Simulation summary

| Compound | Space group | Theory | Result |
|---|---|---|---|
| CuAl₃As₂Se₂ | No. 115 | Boltzmann equation in r²SCAN | share of the lattice thermal conductivity that is tunnelling between modes at 300 K by the Boltzmann equation in r2SCAN 0.77 %; ratio of the best direction's lattice thermal conductivity to the worst's at 300 K by the Boltzmann equation in r2SCAN 2.11; lattice thermal conductivity in its worst direction at 300 K by the Boltzmann equation in r2SCAN 5.92 W/(m K); mean width of the phonons, as a share of their frequency, at 300 K by the Boltzmann equation in r2SCAN 1.07 %; mean lattice thermal conductivity at 300 K by the Boltzmann equation in r2SCAN 10.29 W/(m K) |
| ZnPt3O6 | Cmmm | Boltzmann equation in r²SCAN | share of the lattice thermal conductivity that is tunnelling between modes at 300 K by the Boltzmann equation in r2SCAN 1.00 %; ratio of the best direction's lattice thermal conductivity to the worst's at 300 K by the Boltzmann equation in r2SCAN 1.63; lattice thermal conductivity in its worst direction at 300 K by the Boltzmann equation in r2SCAN 16.79 W/(m K); mean width of the phonons, as a share of their frequency, at 300 K by the Boltzmann equation in r2SCAN 1.09 %; mean lattice thermal conductivity in r2SCAN at 300 K 21.9 W/(m K) |
| MgCd₂Se₃ (magnesium cadmium selenide) | No. 44 | Boltzmann equation in r²SCAN+rVV10 | share of the lattice thermal conductivity that is tunnelling between modes at 300 K by the Boltzmann equation in r2SCAN 1.65 %; ratio of the best direction's lattice thermal conductivity to the worst's at 300 K by the Boltzmann equation in r2SCAN 1.33; lattice thermal conductivity in its worst direction at 300 K by the Boltzmann equation in r2SCAN 4.21 W/(m K); mean width of the phonons, as a share of their frequency, at 300 K by the Boltzmann equation in r2SCAN 1.76 %; mean lattice thermal conductivity at 300 K by the Boltzmann equation in r2SCAN 4.91 W/(m K); mean lattice thermal conductivity in r2SCAN with dispersion forces at 300 K in grains of 20 nm 1.39 W/(m K) |
| AlSiO₃ | No. 162 | Boltzmann equation in r²SCAN | share of the lattice thermal conductivity that is tunnelling between modes at 300 K by the Boltzmann equation in r2SCAN 1.02 %; ratio of the best direction's lattice thermal conductivity to the worst's at 300 K by the Boltzmann equation in r2SCAN 1.50; lattice thermal conductivity in its worst direction at 300 K by the Boltzmann equation in r2SCAN 45.72 W/(m K); mean width of the phonons, as a share of their frequency, at 300 K by the Boltzmann equation in r2SCAN 0.54 %; mean lattice thermal conductivity in r2SCAN at 300 K 61.0 W/(m K) |
| SnTaO3 | C2 | Boltzmann equation in r²SCAN | share of the lattice thermal conductivity that is tunnelling between modes at 300 K by the Boltzmann equation in r2SCAN 7.00 %; mean width of the phonons, as a share of their frequency, at 300 K by the Boltzmann equation in r2SCAN 2.90 % |
| Ca3Ge2O7 | Cmc21 | Boltzmann equation in r²SCAN | share of the lattice thermal conductivity that is tunnelling between modes at 300 K by the Boltzmann equation in r2SCAN 18.35 %; ratio of the best direction's lattice thermal conductivity to the worst's at 300 K by the Boltzmann equation in r2SCAN 1.15; lattice thermal conductivity in its worst direction at 300 K by the Boltzmann equation in r2SCAN 4.50 W/(m K); mean width of the phonons, as a share of their frequency, at 300 K by the Boltzmann equation in r2SCAN 2.70 %; mean lattice thermal conductivity at 300 K by the Boltzmann equation in r2SCAN 4.89 W/(m K); mean lattice thermal conductivity in r2SCAN at 300 K in grains of 20 nm 2.66 W/(m K) |
| ordered Mg₀.₅Hg₀.₅Te | No. 160 | Boltzmann equation in r²SCAN | share of the lattice thermal conductivity that is tunnelling between modes at 300 K by the Boltzmann equation in r2SCAN 3.95 %; ratio of the best direction's lattice thermal conductivity to the worst's at 300 K by the Boltzmann equation in r2SCAN 1.56; lattice thermal conductivity in its worst direction at 300 K by the Boltzmann equation in r2SCAN 1.31 W/(m K); mean width of the phonons, as a share of their frequency, at 300 K by the Boltzmann equation in r2SCAN 5.36 %; mean lattice thermal conductivity at 300 K by the Boltzmann equation in r2SCAN 1.80 W/(m K) |
| SrAs2O6 | P63/mcm | Boltzmann equation in r²SCAN | share of the lattice thermal conductivity that is tunnelling between modes at 300 K by the Boltzmann equation in r2SCAN 2.38 %; ratio of the best direction's lattice thermal conductivity to the worst's at 300 K by the Boltzmann equation in r2SCAN 2.32; lattice thermal conductivity in r2SCAN at 300 K in the worst direction 8.10 W/(m K); mean width of the phonons, as a share of their frequency, at 300 K by the Boltzmann equation in r2SCAN 0.91 %; mean lattice thermal conductivity at 300 K by the Boltzmann equation in r2SCAN 15.24 W/(m K) |
| SrGa(BO₃)F₂ | No. 190 | Boltzmann equation in r²SCAN | share of the lattice thermal conductivity that is tunnelling between modes at 300 K by the Boltzmann equation in r2SCAN 29.29 %; ratio of the best direction's lattice thermal conductivity to the worst's at 300 K by the Boltzmann equation in r2SCAN 1.54; lattice thermal conductivity in its worst direction at 300 K by the Boltzmann equation in r2SCAN 1.06 W/(m K); mean width of the phonons, as a share of their frequency, at 300 K by the Boltzmann equation in r2SCAN 6.39 %; mean lattice thermal conductivity in r2SCAN at 300 K 1.25 W/(m K) |
| SrRuO₄ (strontium ruthenium oxide) | No. 88 | Boltzmann equation in r²SCAN | share of the lattice thermal conductivity that is tunnelling between modes at 300 K by the Boltzmann equation in r2SCAN 23.43 %; mean width of the phonons, as a share of their frequency, at 300 K by the Boltzmann equation in r2SCAN 4.52 % |
| PbSb2O6-type CaSb₂O₆ | - | Boltzmann equation in r²SCAN | share of the lattice thermal conductivity that is tunnelling between modes at 300 K by the Boltzmann equation in r2SCAN 1.72 %; ratio of the best direction's lattice thermal conductivity to the worst's at 300 K by the Boltzmann equation in r2SCAN 2.56; lattice thermal conductivity in its worst direction at 300 K by the Boltzmann equation in r2SCAN 6.28 W/(m K); mean width of the phonons, as a share of their frequency, at 300 K by the Boltzmann equation in r2SCAN 0.85 %; mean lattice thermal conductivity in r2SCAN at 300 K 12.8 W/(m K) |
| LaPrS₃ (lanthanum praseodymium sulfide) | No. 62 | Boltzmann equation in r²SCAN+rVV10 | share of the lattice thermal conductivity that is tunnelling between modes at 300 K by the Boltzmann equation in r2SCAN 6.53 %; ratio of the best direction's lattice thermal conductivity to the worst's at 300 K by the Boltzmann equation in r2SCAN 1.98; lattice thermal conductivity in its worst direction at 300 K by the Boltzmann equation in r2SCAN 2.12 W/(m K); mean width of the phonons, as a share of their frequency, at 300 K by the Boltzmann equation in r2SCAN 1.73 %; mean lattice thermal conductivity in r2SCAN with dispersion forces at 300 K 3.05 W/(m K) |